First-principles data

compound & case & method & remark & ΔE$_B$(Zn 1s, initial state) with respect to the pristine-film Zn average [eV] & defect-induced initial-state shift in the Zn 1s binding energy of the same atom [eV] \\
\hline
a-InGaZnO$_4$ at a low density of 4.75 g/cm³ & Zn atom (bonded to 4 O; 3.60 Å from the defect) at an O vacancy holding one H (charge +1; as H on metal; the missing O was bonded to 1 Ga and 3 Zn; nearest metals Ga at 1.7 Å, Zn at 2.0 Å, Zn at 2.3 Å, Zn at 2.6 Å and Ga at 3.8 Å) & r2SCAN & not checked against measurements; a learned potential made the glass; without the cell's charged background, about 0.2 eV higher per unit of positive charge; with the core hole its sign may differ & -0.30 & 0.23 \\